First-principles data

| Compound | Space group | System | Functional | Remark | Result |
|---|---|---|---|---|---|
| Ru(EtCp)2 adsorbed on diamond(100)-(2×1), with one H on each dimer atom | - | associative (non-dissociative) adsorption at 0.99 nm⁻² | RPBE-D3//r2SCAN+rVV10 | not checked against measurements | adsorption energy E_ads (negative = exothermic) -0.72 eV |
| gas-phase reaction Rh(acnac)3 → Rh(acnac)2 + acnac | - | acnac: 4-methylamino-3-penten-2-onato | ωB97M-V//PBE0-D3(BJ) | not checked against measurements | BDE_298 283.7 kJ/mol; reaction Gibbs energy, ΔrG, at T = 298 K and p = 1 bar 211 kJ/mol; reaction Gibbs energy, ΔrG, at T = 500 K and p = 1 bar 162 kJ/mol; reaction Gibbs energy, ΔrG, at T = 700 K and p = 1 bar 113 kJ/mol |
| amorphous Si46N32C26H28 (SiCN:H, [H] = 21 at.%) | - | reaction Si-C + HF → Si-F + H-C of one molecule with one Si-C bond, at a representative 1.88 Å Si–C bond, with the attacked Si coordinated by 4 C, and the leaving C by 1 H and 3 Si at 92°, 113° and 137° to that bond | r2SCAN+rVV10 | barely checked against measurements; the glass is a bond-switching model; this glass's gap and easiest reactions may be those of defects; probably about 0.2 eV too low, to judge by coupled cluster on molecules; the highest of 2 saddles | saddle-point energy (isolated molecule + pristine glass taken as zero) 0.84 eV; ΔE‡ relative to the molecule's lowest minimum beside the bond 0.99 eV |
| dinickel silicide | Pnma, #62 | random distribution of Si on the Ni sublattice, 3.1 defects per 100 lattice sites, i.e. 5% of the Ni sublattice, static lattice, directionally averaged | PBEsol + Kubo-Greenwood | not checked against measurements | ρ_res 43.4 μΩ cm; specific residual resistivity of the defects ρ0/c 14 μΩ cm per % of sites |